Simulation summary

r²SCAN+rVV10 run on monoclinic MoSeTe (Cm, No. 8), two-dimensional (2D) nanosheet, thickness of 3 layers (remark: doubtful) finished: ionization potential = 4.39 eV
r²SCAN run on hexagonal In2Bi (P-6m2, No. 187), neutral In monovacancy (11-fold site), calculated in a cell of 27 atoms finished: density of states within about 0.4 eV of the Fermi level = 0.446 states/eV per atom
PBE run on Y2O3 (R-3c), (0001) surface, 5.1 Å film finished: electron affinity = 1.33 eV [experiment: Y2O3 (Ia-3): electron affinity 1.84 eV]
PET-OMAD-S (machine-learned potential) run on monoclinic TiPdSi2 (010) (P2_1/m, No. 11), 3.5 Å slab finished: surface energy = 1.48 J/m²